DFT results

a-InGaZnO4, Zn atom (with a share of the trapped electrons; neighbours O at 1.91, 2.04 and 2.12 Å; nearest metal In at 2.48 Å; 2.24 Å from the defect) at interstitial H (charge -1; as a hydroxyl; nearest metals Zn at 2.2 Å, Zn at 2.4 Å, In at 2.8 Å, Ga at 2.9 Å and Zn at 3.1 Å) by DFT-r2SCAN (remark: not checked against measurements; a learned potential made the glass; metals trap two of the electrons, and in HSE06 such forms are almost never as stable as charge +1; includes a lasting rearrangement of the glass; without the cell's charged background, about 0.2 eV higher per unit of positive charge; with the core hole its sign may differ) → initial-state Zn 1s core-level binding energy shift relative to the Zn average in the defect-free film 0.58 eV, Zn 1s binding energy shift in the initial-state approximation, relative to the same atom without the defect 1.06 eV